When ZrRu2Ge in Fm-3m is calculated with r2SCAN meta-GGA, the volume is 15 Å³/atom.
We ran PET-OMat-S+D3(BJ) (machine-learned potential) on AgGaP2S6 in C2 and found that its volume is 20 Å³/atom.
We ran DFT (PBEsol) on CdPt2In in Pmm2 and found that its volume is 17 Å³/atom.
When PdCu4In in Cmmm is calculated with SG4, the volume is 13 Å³/atom.
When Er2CuAu in Fm-3m is calculated with HSE06 hybrid DFT, the volume is 22 Å³/atom.
When LiNi3 in Pm-3m is calculated with TM, the volume is 10 Å³/atom.
We ran HSE06 hybrid DFT on K3Na2AgTe3 in Amm2 and found that its volume is 32 Å³/atom.
When YScAu2Ge2 in P3m1 is calculated with AM05, the volume is 19 Å³/atom.
When TlLaHgBr6 in P312 (at 1 GPa) is calculated with r2SCAN meta-GGA, the volume is 36 Å³/atom.
We ran r2SCAN meta-GGA on La2CoSn in R3m (+0.8% biaxial strain parallel to (11-20)) and found that its volume is 26 Å³/atom.
When Ti2NbMo3N6 in R3 is calculated with DFT (PBEsol), the volume is 10 Å³/atom.
When La3Cd2Sn2 in Immm is calculated with MACE-MPA-0 (machine-learned potential), the volume is 31 Å³/atom.